Computed values

ωB97M-V//ωB97X-D3(BJ) predicts that gaseous TaF2 (name: tantalum difluoride) (remark: a ground state's spin is unsure) has a Ta(6s) character of the attached electron's orbital at the anion's equilibrium geometry of 76 %, a Ta(5d) character of the attached electron's orbital at the anion's equilibrium geometry of 20 %, a contribution from outside the free atoms' occupied shells to the extra electron's orbital in the optimised anion of 4 % and an RMS orbital radius of the additional electron in the relaxed negative ion of 2.2 angstrom.
ωB97M-V//ωB97X-D3(BJ) predicts that gaseous TaCl2 (name: tantalum dichloride) (remark: a ground state's spin is unsure) has a Ta(6s) character of the attached electron's orbital at the anion's equilibrium geometry of 63 %, a Ta(5d) character of the attached electron's orbital at the anion's equilibrium geometry of 34 % and an RMS orbital radius of the additional electron in the relaxed negative ion of 2.1 angstrom.
ωB97M-V//ωB97X-D3(BJ) gives gaseous TaCl(OEt) (name: chloro(ethoxo)tantalum) (remark: a ground state's spin is unsure) a Ta(6s) character of the attached electron's orbital at the anion's equilibrium geometry of 65 %, a Ta(5d) character of the attached electron's orbital at the anion's equilibrium geometry of 28 %, a contribution from outside the free atoms' occupied shells to the extra electron's orbital in the optimised anion of 6 % and an RMS orbital radius of the additional electron in the relaxed negative ion of 2.2 angstrom.